Within DFT (r2SCAN), a neutral missing rhodium atom (V_{Rh}) (site 2 of 3) in tetragonal Sr2Rh4InAs3 (P-4m2) (30 atoms/cell) is found to have a D(E) averaged from about 0.4 eV below to about 0.4 eV above E_F of 0.572 states/eV per atom.

A neutral missing tantalum atom (V_{Ta}) in trigonal TaSn2S4Se2 (P-3m1) (36 atoms/cell) was studied in rVV10, where its D(E) averaged from about 0.4 eV below to about 0.4 eV above E_F equals 0.320 states/eV per atom.

I substituting for Se in Sb3Se2 (R-3m) (1 in 14) was studied in HSE06+D3(BJ), where its D(E) averaged from about 0.4 eV below to about 0.4 eV above E_F equals 0.376 states/eV per atom.

Within DFT (PBEsol), a neutral Te-on-Sc antisite (9-fold site) in Sc5Si2Te (Fmmm) (32-atom cell) is found to have a D(E) averaged from about 0.4 eV below to about 0.4 eV above E_F of 1.105 states/eV per atom.

Within hybrid DFT (HSE06), Na substituting for Ca in CaIn3 (P63/mmc) (1 in 6) is found to have a D(E) averaged from about 0.4 eV below to about 0.4 eV above E_F of 0.446 states/eV per atom.

Within rMS-RPBEl, a gallium-on-silicon substitution (Ga_{Si}) (site 2 of 2) in trigonal Pd2Si (P31m) (1/9 substitution) is found to have a D(E) averaged from about 0.4 eV below to about 0.4 eV above E_F of 0.252 states/eV per atom.

YPtPdIn (F-43m) was studied in HSE12s, where its D(E) averaged from about 0.4 eV below to about 0.4 eV above E_F equals 0.410 states/eV per atom.

A neutral missing oxygen atom (V_{O}) (next to 1 Nb and 1 Ti) in trigonal Ba3NbTi2O9 (P-3m1) (30 atoms/cell) was studied in DFT (LDA), where its D(E) averaged from about 0.4 eV below to about 0.4 eV above E_F equals 0.310 states/eV per atom.

D022 TiAl3 was studied in optB86b-vdW, where its D(E) averaged from about 0.4 eV below to about 0.4 eV above E_F equals 0.477 states/eV per atom.

Within r2SCAN+SOC, Y4ScS4 (I4/m) is found to have a D(E) averaged from about 0.4 eV below to about 0.4 eV above E_F of 0.559 states/eV per atom.

Within SG4, a zinc-on-tin substitution (Zn_{Sn}) in hexagonal Ti2Sn (P6_3/mmc) (1/12 substitution) is found to have a D(E) averaged from about 0.4 eV below to about 0.4 eV above E_F of 0.996 states/eV per atom.

tetragonal LaIr2SnGe (P4/nmm) was studied in DFT (r2SCAN), where its D(E) averaged from about 0.4 eV below to about 0.4 eV above E_F equals 0.539 states/eV per atom.

A phosphorus-on-selenium substitution (P_{Se}) in tetragonal Pt2AgSe4 (I4_1/amd) (1/16 substitution) was studied in DFT (LDA), where its D(E) averaged from about 0.4 eV below to about 0.4 eV above E_F equals 0.392 states/eV per atom.

Within N12-SX, tetragonal Ti7Cu3Al4 (P4mm) is found to have a D(E) averaged from about 0.4 eV below to about 0.4 eV above E_F of 0.595 states/eV per atom.

A neutral missing niobium atom (V_{Nb}) (site 2 of 3) in monoclinic Hf5Nb3CN7 (Pm) (32 atoms/cell) was studied in hybrid DFT (HSE06), where its D(E) averaged from about 0.4 eV below to about 0.4 eV above E_F equals 0.225 states/eV per atom.

Within DFT (PBEsol), an antimony-on-vanadium substitution (Sb_{V}) in tetragonal MgV2O4 (I4_1/amd) (1/8 substitution) is found to have a D(E) averaged from about 0.4 eV below to about 0.4 eV above E_F of 0.549 states/eV per atom, a degree of spin polarisation around E_F of -6.81 %, a total magnetization of the cell of 1.172 μ_B and a maximum site-projected spin moment of 1.588 μ_B.

A neutral missing lanthanum atom (V_{La}) (next to 4 Bi and 8 La) in tetragonal La6SnBi (P4/mmm) (32 atoms/cell) was studied in r2SCAN-L, where its D(E) averaged from about 0.4 eV below to about 0.4 eV above E_F equals 1.297 states/eV per atom.

orthorhombic Lu6Zn5Si (Cmmm) was studied in vdW-DF-cx, where its D(E) averaged from about 0.4 eV below to about 0.4 eV above E_F equals 0.657 states/eV per atom.

A neutral missing antimony atom (V_{Sb}) (site 3 of 3) in tetragonal Ba2Rh3PdSb4 (P-4m2) (30 atoms/cell) was studied in DFT (PBEsol), where its D(E) averaged from about 0.4 eV below to about 0.4 eV above E_F equals 0.582 states/eV per atom.

Ba2PdZn3Ga4 (P-4m2) was studied in hybrid DFT (HSE06), where its D(E) averaged from about 0.4 eV below to about 0.4 eV above E_F equals 0.390 states/eV per atom.

A germanium-on-aluminum substitution (Ge_{Al}) in Ti5Al2C3 MAX phase (1/8 substitution) was studied in DFT (PBEsol), where its D(E) averaged from about 0.4 eV below to about 0.4 eV above E_F equals 0.336 states/eV per atom.

tetragonal YTaGe (P4/nmm) was studied in r2SCAN+SOC, where its D(E) averaged from about 0.4 eV below to about 0.4 eV above E_F equals 0.697 states/eV per atom.

orthorhombic Ta9VGe6 (Amm2) was studied in DFT (PBEsol), where its D(E) averaged from about 0.4 eV below to about 0.4 eV above E_F equals 0.576 states/eV per atom.

tetragonal Mg3Sc4Ru (P4/mmm) was studied in DFT (r2SCAN), where its D(E) averaged from about 0.4 eV below to about 0.4 eV above E_F equals 0.731 states/eV per atom.

tetragonal TiRh5As (P4/mmm) was studied in DFT (r2SCAN), where its D(E) averaged from about 0.4 eV below to about 0.4 eV above E_F equals 0.742 states/eV per atom.

A lead-on-niobium substitution (Pb_{Nb}) in L21 NbRu2Al (1/8 substitution) was studied in DFT (PBEsol), where its D(E) averaged from about 0.4 eV below to about 0.4 eV above E_F equals 0.291 states/eV per atom.

A sulfur-on-phosphorus substitution (S_{P}) in monoclinic Y4AsPSe2 (P2/m) (1/4 substitution) was studied in DFT (PBEsol), where its D(E) averaged from about 0.4 eV below to about 0.4 eV above E_F equals 0.326 states/eV per atom.

Within BEEF-vdW, a phosphorus-on-selenium substitution (P_{Se}) in tetragonal Sc5Se4 (I4/m) (1/12 substitution) is found to have a D(E) averaged from about 0.4 eV below to about 0.4 eV above E_F of 0.850 states/eV per atom.

Re substituting for Au in NbAu2 (P6/mmm) (5.56% Re) was studied in DFT (r2SCAN), where its D(E) averaged from about 0.4 eV below to about 0.4 eV above E_F equals 0.437 states/eV per atom.

Within r2SCAN+SOC, a neutral missing molybdenum atom (V_{Mo}) (14-fold site) in trigonal Hf5Mo5Ge6 (P321) (32 atoms/cell) is found to have a D(E) averaged from about 0.4 eV below to about 0.4 eV above E_F of 0.590 states/eV per atom.

A neutral missing zinc atom (V_{Zn}) (next to 4 Sc and 4 Zr) in tetragonal ScZr2Zn3 (P4/mmm) (24 atoms/cell) was studied in r2SCAN+rVV10, where its D(E) averaged from about 0.4 eV below to about 0.4 eV above E_F equals 0.771 states/eV per atom.

Within DFT (PBEsol), Zn substituting for In (site 1 of 4) in RhIn5 (Pmma) (1 in 20) is found to have a D(E) averaged from about 0.4 eV below to about 0.4 eV above E_F of 0.366 states/eV per atom.